First-principles data

When Ge substituting for Si in Sc3SiC [Pm-3m] (1 in 7) is calculated with DFT-r2SCAN, the ΔE_sub is -0.36 eV.